Computed values

## cubic Ca1 F2 in Fm-3m, fluorite structure, uniaxial tension along [100], all other stress components relaxed
r²SCAN results
remark: past the first instability in r2SCAN
d(F–F) (most elongated F–F bond, tensile strain ε = 42.5%): 3.872 Å
d(F–F) (most elongated F–F bond, tensile strain ε = 45%): 3.940 Å
d(F–F) (most elongated F–F bond, tensile strain ε = 47.5%): 4.008 Å
d(F–F) (most elongated F–F bond, tensile strain ε = 50%): 4.076 Å
d(F–F) (most elongated F–F bond, tensile strain ε = 52.5%): 4.144 Å
d(F–F) (most elongated F–F bond, tensile strain ε = 55%): 4.212 Å